First-principles data

NbAs [I41md], free-standing 0.69 nm thick (100) film, 4 atomic layers, with 2.4 Cl atoms/nm² adsorbed in an ordered layer on the top face, 300 K, current along [010] | RPBE on rescaled r2SCAN geometries (remark: not checked against measurements; a slightly lower magnetic state may exist; for the clean film: a slightly lower magnetic state may exist) | ballistic conductance normalized to the clean-film value in the same crystallographic direction: 0.706
titanium disilicide (TiSi2) [Fddd], substrate-free layer, 1.24 nm thick, parallel to the (111) plane, with a the shortest axis and c the longest, 20 atomic layers, both faces Si-terminated and cut 0.28 Å above the next Si layer, with 4.4 N atoms/nm² adsorbed in an ordered layer on the top face, 300 K, current along [10-1] | r²SCAN (remark: not checked against measurements; for the clean film: partly reconstructed from the ideal cut) | ballistic conductance normalized to the clean-film value in the same crystallographic direction: 0.909
Al3Sc [Pm-3m], free-standing 0.71 nm thick (111) film, 3 atomic layers, with 3.5 Cl atoms/nm² adsorbed in an ordered layer on the top face, 300 K, current along [1-21] | r²SCAN (remark: not checked against measurements; for the clean film: very sensitive to the Fermi level) | ballistic conductance normalized to the clean-film value in the same crystallographic direction: 1.12